DFT results

Task: estimate the r2SCAN with spin–orbit coupling result for mobile holes (h⁺) in hexagonal silicon(IV) oxide (SiO2) (space group No. 182).
Answer: max. power factor/τ (T = 600 K) 38 ×10¹⁰ W/(m K² s) and max. power factor/τ (T = 900 K) 45 ×10¹⁰ W/(m K² s)

Task: estimate the r2SCAN with spin–orbit coupling result for mobile holes (h⁺) in hexagonal tungsten(IV) sulfide (WS2) (space group No. 187) (remark: The undoped crystal's own electrons and holes change the coefficient by 10 μV/K or more up to 10¹⁸ per cm³ at 900 K, and the second set's often at heavier doping and lower temperature too. Those values hang on the gap, and on giving electrons and holes the same relaxation time. r2SCAN usually makes a gap too narrow. HSE06 gives these bands a gap of 1.59 eV).
Answer: max. power factor/τ (T = 300 K) 5.0 ×10¹⁰ W/(m K² s), max. power factor/τ (T = 600 K) 14 ×10¹⁰ W/(m K² s) and max. power factor/τ (T = 900 K) 27 ×10¹⁰ W/(m K² s)

Q: What does HSE06 with spin–orbit coupling give for mobile electrons in 8H-carborundum?
A: The max. power factor/τ (T = 300 K) is 9.2 ×10¹⁰ W/(m K² s), the max. power factor/τ (T = 600 K) is 29 ×10¹⁰ W/(m K² s) and the max. power factor/τ (T = 900 K) is 49 ×10¹⁰ W/(m K² s).

Task: estimate the r2SCAN with spin–orbit coupling result for mobile electrons in trigonal ordered CdTe0.2Se0.8 (space group No. 156) (remark: The undoped crystal's own electrons and holes change the coefficient by 10 μV/K or more up to 10¹⁸ per cm³ at 600 K and up to 10¹⁹ at 900 K, and the second set's often at heavier doping and lower temperature too. Those values hang on the gap, and on giving electrons and holes the same relaxation time. r2SCAN usually makes a gap too narrow. HSE06 gives these bands a gap of 0.58 eV).
Answer: max. power factor/τ (T = 300 K) 1.1 ×10¹⁰ W/(m K² s), max. power factor/τ (T = 600 K) 2.7 ×10¹⁰ W/(m K² s) and max. power factor/τ (T = 900 K) 4.9 ×10¹⁰ W/(m K² s)